Relaxed structures from a DFT study of the reaction H2O* → OH* + H* on Ru(0001) precovered with 1.3 cod per nm²

They can include metastable forms and reference structures, such as a clean host or a free molecule. Learned potentials proposed many of the starting structures, and made any amorphous part.

A slab (C16H24Ru100), relaxed in rev-vdW-DF2 with the first 50 atoms held:
140
Lattice="13.5531 0 0 -6.7765 11.7373 0 0 0 25" pbc="T T F"
Ru 0 1.565 6
Ru 2.711 1.565 6
Ru 5.421 1.565 6
Ru 8.132 1.565 6
Ru 10.842 1.565 6
Ru -1.355 3.912 6
Ru 1.355 3.912 6
Ru 4.066 3.912 6
Ru 6.777 3.912 6
Ru 9.487 3.912 6
Ru -2.711 6.26 6
Ru 0 6.26 6
Ru 2.711 6.26 6
Ru 5.421 6.26 6
Ru 8.132 6.26 6
Ru -4.066 8.607 6
Ru -1.355 8.607 6
Ru 1.355 8.607 6
Ru 4.066 8.607 6
Ru 6.776 8.607 6
Ru -5.421 10.955 6
Ru -2.711 10.955 6
Ru 0 10.955 6
Ru 2.711 10.955 6
Ru 5.421 10.955 6
Ru 1.355 0.782 8.138
Ru 4.066 0.782 8.138
Ru 6.777 0.782 8.138
Ru 9.487 0.782 8.138
Ru 12.198 0.782 8.138
Ru 0 3.13 8.138
Ru 2.711 3.13 8.138
Ru 5.421 3.13 8.138
Ru 8.132 3.13 8.138
Ru 10.843 3.13 8.138
Ru -1.355 5.477 8.138
Ru 1.355 5.477 8.138
Ru 4.066 5.477 8.138
Ru 6.777 5.477 8.138
Ru 9.487 5.477 8.138
Ru -2.711 7.825 8.138
Ru 0 7.825 8.138
Ru 2.711 7.825 8.138
Ru 5.421 7.825 8.138
Ru 8.132 7.825 8.138
Ru -4.066 10.172 8.138
Ru -1.355 10.172 8.138
Ru 1.355 10.172 8.138
Ru 4.066 10.172 8.138
Ru 6.777 10.172 8.138
Ru 0.001 1.568 10.264
Ru 2.721 1.569 10.274
Ru 5.423 1.561 10.261
Ru 8.127 1.589 10.27
Ru 10.834 1.564 10.274
Ru -1.348 3.916 10.27
Ru 1.356 3.897 10.269
Ru 4.054 3.92 10.252
Ru 6.792 3.903 10.262
Ru 9.469 3.901 10.261
Ru -2.71 6.267 10.281
Ru -0.005 6.279 10.269
Ru 2.709 6.27 10.27
Ru 5.422 6.256 10.265
Ru 8.124 6.251 10.271
Ru -4.062 8.613 10.263
Ru -1.341 8.601 10.275
Ru 1.338 8.598 10.271
Ru 4.066 8.612 10.27
Ru 6.777 8.612 10.266
Ru 0.004 10.945 10.28
Ru -5.427 10.953 10.275
Ru -2.723 10.967 10.263
Ru 2.715 10.957 10.276
Ru 5.429 10.95 10.269
Ru 9.534 0.725 12.324
Ru 1.364 0.794 12.337
Ru 4.042 0.76 12.319
Ru 12.221 0.765 12.325
Ru 0 3.083 12.324
Ru 2.719 3.141 12.324
Ru 10.875 3.088 12.349
Ru 4.074 5.489 12.311
Ru 6.752 5.543 12.325
Ru -2.779 7.82 12.326
Ru 2.794 7.822 12.329
Ru 5.419 7.81 12.33
Ru 8.142 7.841 12.324
Ru -4.093 10.184 12.329
Ru 4.083 10.188 12.334
Ru 6.779 10.163 12.336
Ru 6.787 0.783 12.351
Ru 5.386 3.141 12.355
Ru -1.358 5.503 12.362
Ru 1.407 5.471 12.36
Ru 9.444 5.506 12.362
Ru -1.382 10.192 12.354
Ru 1.398 10.152 12.368
Ru 8.147 3.116 12.819
Ru 0.001 7.823 12.818
H 6.544 0.995 14.238
H 5.357 2.931 14.194
H 10.911 3.33 14.184
H -1.054 5.338 14.212
H 1.225 5.283 14.182
H 9.74 5.31 14.222
H -1.207 10.304 14.204
H 1.085 10.258 14.244
C 6.512 3.14 14.316
C 9.755 3.151 14.325
C 0.82 6.392 14.314
C -0.799 9.21 14.332
C 7.252 1.896 14.408
C 9.029 4.405 14.39
C -0.627 6.412 14.386
C 0.651 9.196 14.408
H 6.057 5.133 14.907
H -2.744 8.604 14.941
H 10.211 1.176 14.959
H 2.763 6.971 14.952
C 9.625 2.031 15.346
C 6.643 4.285 15.308
C 1.729 7.062 15.331
C -1.713 8.523 15.333
C 8.091 4.74 15.546
C 8.176 1.587 15.583
C -1.368 7.045 15.562
C 1.404 8.545 15.565
H 8.1 5.83 15.703
H -2.298 6.483 15.748
H 2.345 9.095 15.726
H 8.158 0.504 15.78
H 10.108 2.33 16.297
H 6.157 4.005 16.264
H 1.7 6.498 16.284
H -1.706 9.081 16.291
H 7.76 2.073 16.483
H 8.497 4.284 16.466
H -0.749 6.923 16.468
H 0.804 8.673 16.483
